Simulation summary

| Crystal | Symmetry | System | Method | Remark | Formation energy [eV/atom] |
|---|---|---|---|---|---|
| PbMn2F6 | No. 162 | ferromagnetic configuration | LAK | doubtful: it includes the strain energy of another functional's geometry | -2.97 |